{"compound": "bare W(110)", "system": "surface W atom (bonded to 10 W, and to C and O of the adsorbate; 0.1 Å above the adsorbate-free surface's top heavy atom; one of 4 alike) beside the adsorbed product of the step Ru(dmbd)(CO)3 → Ru(dmbd)(CO)2* + CO* (dmbd = 2,3-dimethylbutadiene), coverage 0.88 per nm²", "method": "r²SCAN ΔSCF on r²SCAN+rVV10 geometries", "remark": "its lab check passed, but had no case like this; the product may have lower forms", "core-level W 4f7/2 binding energy (from the Fermi level, calibrated to one measured line) [eV]": 31.38, "core-level W 4f7/2 binding-energy shift (relative to the substrate's own line) [eV]": -0.01, "initial-state part of the W 4f7/2 shift (relative to the substrate's own line) [eV]": 0.17, "final-state (screening) part of the W 4f7/2 shift (relative to the substrate's own line) [eV]": -0.18}